Calculated properties

formula; symmetry; system; method; remark; surface energy per unit area [J/m2]; expt.
CePtZn; Pnma; (101) surface; r2SCAN; -; 1.1; -
orthorhombic molybdenum digermanide(101) surface; -; -; r2SCAN+rVV10; -; 2.1; -
LaNi3Ge2(10-13) surface; P6_3/mmc; spin polarisation off; r2SCAN; -; 1.5; -
Ca2BiF(001) surface; P2_1/c; -; r2SCAN; -; 0.4; -
Sn3Te4(0001) surface; R-3m; -; PBEsol; -; 0.1; -
monoclinic copper germanium sulfide(13-1) surface; -; -; r2SCAN+rVV10; may be polar; 0.6; -
ScTiAs(001) surface; I4/mmm; -; r2SCAN; -; 1.2; -
Cu2NiO3(021) surface; Pmmn; -; r2SCAN+U; -; 0.9; -
TaW7; P4/mmm; (312) surface; r2SCAN; -; 3.7; -
Fe3Ni2; I4/mmm; (101) surface; r2SCAN; -; 2.6; -
rhombohedral germanium selenide(01-15) surface; R3m; -; r2SCAN+D4; -; 0.3; -
6H-silicon carbide(20-21) surface; -; -; r2SCAN; may be polar; 3.6; SiC (phase not stated): mean surface energy 2.8 J/m² (ceramic)
K3AsSe3(211) surface; P2_13; -; r2SCAN+rVV10; -; 0.4; -
BaPb3O4; P-62c; (10-10) surface; r2SCAN; -; 0.4; -
orthorhombic zirconium(IV) nitride(100) surface; -; -; r2SCAN+rVV10; -; 1.9; -
bcc iron(211) surface; -; -; r2SCAN+rVV10; -; 2.9; Fe (bcc, Im-3m): mean surface energy 2.1 J/m²